Computed values

Q: What does HSE06 give for W on In's site next to interstitial O in InGaZnO4 (P2/m) (with its cations ordered, on the In site with 6 O neighbours at a mean 2.19 Å, net spin 1 μB at charge +2 and 0 μB at charge +1, in a metastable form at charge +2) (remark: one charge is never the lowest (negative U); such values missed their lab check)?
A: The effective vibrational energy ħΩ of the charge +2 state along the +2/+1 configuration coordinate is 17 meV, the reorganization energy in charge state +1, from the optimized geometry of charge state +2 is 1.71 eV, the Huang–Rhys S of the final charge state +1 after a vertical transition at the geometry of charge state +2 is 67, the effective vibrational energy ħΩ of the charge +1 state along the +2/+1 configuration coordinate is 23 meV and the photoluminescence linewidth at 0 K for recombination of a conduction-band electron with the defect in charge state +2 is 0.49 eV.

Task: estimate the r2SCAN result for Zn replacing Sn in cassiterite (SnO₂) (total magnetization (μB): 2 for q = 0, 1 for q = -1) (remark: the same atoms are lower as another defect; such values missed their lab check).
Answer: effective vibrational energy ħΩ of the charge 0 state along the 0/-1 configuration coordinate 26 meV, reorganization energy in charge state -1, from the optimized geometry of charge state 0 0.35 eV, Huang–Rhys S of the final charge state -1 after a vertical transition at the geometry of charge state 0 5.6, effective vibrational energy ħΩ of the charge -1 state along the 0/-1 configuration coordinate 34 meV and photoluminescence linewidth at 0 K for recombination of a conduction-band electron with the defect in charge state 0 0.37 eV

Task: estimate the HSE06 result for the complex formed by a H interstitial and Mg replacing Hf in monoclinic HfO₂ (P2₁/c) (total magnetization (μB): 0 for q = +1, 1 for q = 0) (remark: one charge is never the lowest (negative U); one vibration describes it poorly; such values missed their lab check).
Answer: effective vibrational energy ħΩ of the charge +1 state along the +1/0 configuration coordinate 78 meV and effective vibrational energy ħΩ of the charge 0 state along the +1/0 configuration coordinate 29 meV

Q: What does DD-r2SCAN give for the complex formed by Cd replacing Ga and Ca replacing Ga in wurtzite GaN (P6₃mc) (total magnetization (μB): 0 for q = 0, 1 for q = -1) (remark: the spin is unsure; may be a broken-symmetry spin state; such values missed their lab check)?
A: The effective vibrational energy ħΩ of the charge 0 state along the 0/-1 configuration coordinate is 30 meV, the reorganization energy in charge state -1, from the optimized geometry of charge state 0 is 0.67 eV, the Huang–Rhys S of the final charge state -1 after a vertical transition at the geometry of charge state 0 is 18, the effective vibrational energy ħΩ of the charge -1 state along the 0/-1 configuration coordinate is 33 meV and the photoluminescence linewidth at 0 K for recombination of a conduction-band electron with the defect in charge state 0 is 0.41 eV.